Simulation summary

According to r2SCAN+D3(BJ), C16H11ClO (P1) (+1% biaxial strain in the (001) plane, other dimensions held) has a mean distance to the nearest neighbour of 1.168 Å, a shortest distance from Cl to its first shell of neighbours of 1.735 Å and a longest distance from Cl to its first shell of neighbours of 1.735 Å.
According to HISS, Mo4Ag3 (Fmmm, #69) has a calculated band gap of 0.00 eV.
At the EV93 level, Zr2Cr2AlC3 (P6_3/mmc, #194) shows a magnetic moment of 0.45 μB per atom.
According to HSE06, Cd4ZnSe3STe (C2, #5) (Imm2 site ordering, fraction of unlike pairs = 20%) has an energy relative to the Imm2 order with 40% unlike pairs of 1.326 meV/atom.
At the TASK level, B2PN (P-6m2, #187) (Pmm2 site ordering, fraction of unlike pairs = 0%) shows a calculated band gap of 0.69 eV.
According to LDA, NiRu6Al (P4/mmm) has a calculated band gap of 0.00 eV.
At the rSCAN level, NaLiZnS2 (P3m1, #156) (biaxially strained by +0.75% in the (0001) plane) shows an electron effective mass of 0.23 electron masses.
At the r2SCAN level, SrCu2TiS4 (I222, #23) (external pressure of 3 GPa) shows a calculated band gap of 0.31 eV.
According to r2SCAN, Pt5Ni7 (Cm, #8) has a calculated band gap of 0.00 eV.
According to SCAN+rVV10, MgCdHg2S4 (Pmm2, #25) has a hole mass (harmonic mean over directions) of 0.295 m_e.
At the r2SCAN level, Sc2In3BN6 (P3m1, #156) shows a density of 6.584 g/cm³, a mean distance to the nearest neighbour of 2.205 Å, a lattice constant a of 3.161 Å, a lattice constant c of 15.43 Å and a mean distance from the B site to its 6 nearest neighbours of 2.055 Å.
At the r2SCAN level, Ag2CdZn3Ga2S8 (P1) (-3% uniaxial strain along [010]) shows a volume of 21.0 Å³ per atom.